Relaxed structures from a DFT study of Si on Zn's site next to Sn on Zn's site in ZnO (P63mc)

They can include metastable forms, forms that only their symmetry keeps from distorting, and reference structures, such as a clean host or a free molecule. Many lattices were held, and may come from another functional. Learned potentials proposed many of the starting structures, and made any amorphous part.

A supercell with the defect (36 O, 1 Si, 1 Sn and 34 Zn atoms, charge +2), relaxed in r2SCAN:
72
Lattice="1.6177 -8.4059 -5.2115 -1.6177 8.4059 -5.2115 9.7063 0 -5.2115" pbc="T T T"
O 8.096 -0.92 -13.545
Zn 9.728 -1.874 -13.139
Zn 8.085 0.969 -13.014
O 4.851 0.937 -11.072
O 8.111 -4.614 -11.026
O 6.525 -1.87 -11.017
O 8.118 0.926 -11.034
O 6.461 3.707 -11.04
O 7.951 6.445 -10.767
Zn 1.599 -0.942 -10.451
Zn 4.873 -0.924 -10.451
Zn 3.246 1.893 -10.461
Zn 6.449 -3.745 -10.412
Zn 9.736 -3.734 -10.437
Zn 8.109 -0.915 -10.432
Zn 6.464 1.842 -10.418
Zn 4.862 4.671 -10.413
Zn 8.077 4.531 -10.308
O 8.101 -6.528 -8.463
O 3.229 -3.739 -8.462
O 1.623 -0.924 -8.486
O 4.857 -0.916 -8.468
O -0.004 1.89 -8.458
O 3.238 1.896 -8.476
O 1.593 4.716 -8.475
O 6.468 -3.725 -8.444
O 9.669 -3.712 -8.437
O 8.092 -0.976 -8.433
O 6.486 1.862 -8.442
O 4.856 4.671 -8.44
O 8.103 4.637 -8.333
Zn 3.248 -1.868 -7.962
Zn 1.626 0.956 -7.965
Zn 6.488 -7.459 -7.833
Zn 1.652 -4.712 -7.809
Zn 8.042 -4.693 -7.797
Zn 4.858 -4.646 -7.821
Zn 6.427 -1.879 -7.807
Zn 8.085 0.95 -7.803
Zn 4.849 0.952 -7.845
Zn 0.012 3.735 -7.818
Zn 6.443 3.719 -7.792
Zn 3.222 3.762 -7.848
Zn 4.859 6.518 -7.782
Zn 1.676 6.568 -7.841
Sn 9.865 -1.777 -7.658
O 3.242 -7.478 -5.879
O 3.05 -1.724 -5.921
O 1.649 0.706 -5.922
O 4.853 0.953 -5.864
O 3.214 3.726 -5.867
O 1.618 6.552 -5.877
O 1.626 -4.658 -5.831
O 4.834 -4.623 -5.846
O 6.409 -1.863 -5.834
O 8.081 0.919 -5.831
O 0.01 3.695 -5.84
O 0.338 -1.676 -5.73
Si 1.744 -0.858 -5.366
Zn 1.615 -6.548 -5.233
Zn 3.228 -3.734 -5.222
Zn 4.857 -0.88 -5.2
Zn 0.008 1.849 -5.215
Zn 3.278 1.895 -5.214
Zn 6.477 1.901 -5.223
Zn 1.613 4.68 -5.234
Zn 7.965 -0.903 -5.096
O 2.034 -0.691 -3.775
O 0.027 1.828 -3.255
O 3.266 1.912 -3.26
O 4.905 -0.926 -3.246
Zn 1.678 0.97 -2.63

A supercell with the defect (36 O, 1 Si, 1 Sn and 34 Zn atoms, charge +2), relaxed in HSE06:
72
Lattice="1.6177 -8.4059 -5.2115 -1.6177 8.4059 -5.2115 9.7063 0 -5.2115" pbc="T T T"
O 8.097 -0.922 -13.552
Zn 9.73 -1.871 -13.142
Zn 8.087 0.966 -13.016
O 4.853 0.937 -11.068
O 8.114 -4.614 -11.024
O 6.527 -1.869 -11.017
O 8.114 0.925 -11.035
O 6.458 3.71 -11.037
O 7.954 6.449 -10.789
Zn 1.603 -0.94 -10.458
Zn 4.873 -0.926 -10.453
Zn 3.246 1.892 -10.462
Zn 6.452 -3.743 -10.412
Zn 9.739 -3.738 -10.43
Zn 8.107 -0.911 -10.425
Zn 6.463 1.845 -10.416
Zn 4.857 4.672 -10.409
Zn 8.074 4.54 -10.317
O 8.102 -6.528 -8.459
O 3.228 -3.735 -8.462
O 1.621 -0.923 -8.492
O 4.854 -0.918 -8.468
O -0.002 1.89 -8.456
O 3.238 1.892 -8.475
O 1.596 4.711 -8.474
O 6.466 -3.726 -8.442
O 9.668 -3.708 -8.43
O 8.092 -0.981 -8.426
O 6.489 1.862 -8.439
O 4.856 4.67 -8.435
O 8.102 4.642 -8.341
Zn 3.243 -1.865 -7.963
Zn 1.626 0.954 -7.964
Zn 6.489 -7.46 -7.831
Zn 1.649 -4.705 -7.812
Zn 8.04 -4.692 -7.796
Zn 4.855 -4.645 -7.821
Zn 6.423 -1.881 -7.804
Zn 4.851 0.95 -7.845
Zn 8.088 0.948 -7.8
Zn 0.013 3.736 -7.816
Zn 6.446 3.721 -7.792
Zn 3.225 3.756 -7.846
Zn 4.863 6.518 -7.782
Zn 1.676 6.565 -7.846
Sn 9.863 -1.777 -7.669
O 3.242 -7.477 -5.881
O 3.045 -1.723 -5.921
O 1.648 0.703 -5.921
O 4.854 0.954 -5.863
O 3.216 3.723 -5.863
O 1.618 6.549 -5.879
O 1.624 -4.66 -5.832
O 4.831 -4.623 -5.844
O 6.405 -1.862 -5.831
O 8.081 0.92 -5.829
O 0.008 3.695 -5.837
O 0.34 -1.674 -5.725
Si 1.745 -0.857 -5.367
Zn 1.617 -6.551 -5.233
Zn 3.225 -3.739 -5.22
Zn 4.855 -0.877 -5.195
Zn 0.002 1.848 -5.214
Zn 3.282 1.892 -5.209
Zn 6.478 1.901 -5.221
Zn 1.614 4.678 -5.235
Zn 7.969 -0.907 -5.103
O 2.047 -0.686 -3.785
O 0.026 1.831 -3.255
O 3.267 1.913 -3.256
O 4.908 -0.926 -3.241
Zn 1.675 0.969 -2.636

A supercell with the defect (36 O, 1 Si, 1 Sn and 34 Zn atoms, charge +2), relaxed in PBEsol:
72
Lattice="1.6177 -8.4059 -5.2115 -1.6177 8.4059 -5.2115 9.7063 0 -5.2115" pbc="T T T"
O 8.093 -0.919 -13.555
Zn 9.727 -1.871 -13.144
Zn 8.086 0.97 -13.021
O 4.851 0.937 -11.068
O 8.109 -4.615 -11.033
O 6.517 -1.871 -11.026
O 10.025 -1.687 -10.955
O 8.114 0.932 -11.044
O 6.465 3.715 -11.043
O 7.977 6.463 -10.771
Zn 3.246 1.892 -10.455
Zn 6.452 -3.742 -10.415
Zn 9.738 -3.743 -10.447
Zn 1.612 -0.935 -10.441
Zn 4.872 -0.925 -10.448
Zn 8.097 -0.908 -10.443
Zn 6.464 1.849 -10.42
Zn 4.862 4.672 -10.414
Zn 8.082 4.543 -10.318
O 8.098 -6.528 -8.464
O 3.234 -3.737 -8.458
O 9.68 -3.73 -8.451
O 1.628 -0.921 -8.475
O 4.855 -0.918 -8.465
O 0.001 1.886 -8.456
O 3.239 1.893 -8.472
O 1.599 4.708 -8.472
O 6.471 -3.726 -8.446
O 8.077 -0.96 -8.449
O 6.485 1.866 -8.446
O 4.853 4.672 -8.443
O 8.102 4.641 -8.342
Zn 3.249 -1.868 -7.947
Zn 1.628 0.957 -7.949
Zn 6.49 -7.458 -7.827
Zn 1.65 -4.704 -7.813
Zn 8.047 -4.691 -7.799
Zn 4.861 -4.648 -7.822
Zn 6.428 -1.88 -7.808
Zn 4.853 0.951 -7.847
Zn 8.083 0.954 -7.801
Zn 0.017 3.732 -7.814
Zn 6.443 3.723 -7.798
Zn 3.228 3.757 -7.843
Zn 4.858 6.52 -7.79
Zn 1.69 6.554 -7.838
Sn 9.852 -1.78 -7.678
O 3.243 -7.48 -5.88
O 3.055 -1.73 -5.898
O 1.648 0.712 -5.899
O 4.856 0.954 -5.868
O 3.216 3.726 -5.864
O 1.617 6.55 -5.879
O 1.632 -4.663 -5.837
O 4.837 -4.627 -5.848
O 6.416 -1.863 -5.836
O 8.082 0.924 -5.831
O 0.014 3.697 -5.837
Si 1.73 -0.868 -5.354
Zn 1.617 -6.55 -5.23
Zn 3.232 -3.745 -5.216
Zn 4.867 -0.876 -5.202
Zn -0.001 1.853 -5.21
Zn 3.286 1.896 -5.213
Zn 6.477 1.904 -5.223
Zn 1.616 4.68 -5.229
Zn 7.976 -0.901 -5.105
O 1.973 -0.728 -3.731
O 0.023 1.834 -3.252
O 3.266 1.905 -3.261
O 4.898 -0.921 -3.249
Zn 1.673 0.987 -2.626

A supercell with the defect (36 O, 1 Si, 1 Sn and 34 Zn atoms, charge +2), relaxed in RPBE:
72
Lattice="1.6177 -8.4059 -5.2115 -1.6177 8.4059 -5.2115 9.7063 0 -5.2115" pbc="T T T"
O 8.089 -0.917 -13.535
Zn 9.723 -1.879 -13.135
Zn 8.082 0.974 -13.009
O 4.85 0.939 -11.075
O 8.108 -4.61 -11.025
O 6.525 -1.875 -11.015
O 8.121 0.922 -11.03
O 6.467 3.706 -11.045
O 7.948 6.445 -10.751
Zn 3.248 1.899 -10.461
Zn 6.438 -3.752 -10.415
Zn 9.734 -3.721 -10.447
Zn 1.591 -0.943 -10.441
Zn 4.881 -0.921 -10.45
Zn 8.121 -0.929 -10.441
Zn 6.468 1.839 -10.42
Zn 4.87 4.671 -10.417
Zn 8.084 4.524 -10.303
O 8.102 -6.52 -8.467
O 3.231 -3.743 -8.458
O 1.625 -0.922 -8.472
O 4.873 -0.914 -8.465
O -0.011 1.898 -8.453
O 3.242 1.901 -8.475
O 1.592 4.724 -8.478
O 6.471 -3.726 -8.446
O 9.678 -3.687 -8.445
O 8.121 -0.982 -8.44
O 6.491 1.858 -8.443
O 4.856 4.671 -8.443
O 8.104 4.63 -8.324
Zn 3.26 -1.868 -7.972
Zn 1.624 0.966 -7.973
Zn 3.217 3.768 -7.852
Zn 6.49 -7.455 -7.838
Zn 1.656 -4.72 -7.805
Zn 4.863 -4.652 -7.821
Zn 8.057 -4.679 -7.803
Zn 6.45 -1.877 -7.81
Zn 8.092 0.94 -7.808
Zn 4.85 0.954 -7.843
Zn 0.008 3.749 -7.822
Zn 6.439 3.714 -7.792
Zn 4.85 6.516 -7.781
Zn 1.665 6.57 -7.825
Sn 9.9 -1.758 -7.645
O 3.24 -7.477 -5.864
O 3.051 -1.729 -5.924
O 1.647 0.709 -5.926
O 4.848 0.954 -5.863
O 3.205 3.721 -5.871
O 1.617 6.556 -5.862
O 1.628 -4.656 -5.826
O 4.836 -4.618 -5.846
O 6.406 -1.863 -5.837
O 0.326 -1.685 -5.754
O 8.08 0.918 -5.835
O 0.013 3.695 -5.843
Si 1.733 -0.865 -5.381
Zn 1.609 -6.544 -5.229
Zn 3.232 -3.72 -5.227
Zn 4.848 -0.886 -5.205
Zn 0.019 1.846 -5.219
Zn 3.264 1.889 -5.217
Zn 6.475 1.903 -5.23
Zn 1.61 4.682 -5.229
Zn 7.957 -0.899 -5.089
O 1.985 -0.719 -3.771
O 0.031 1.822 -3.257
O 3.255 1.901 -3.259
O 4.892 -0.926 -3.246
Zn 1.671 0.959 -2.613
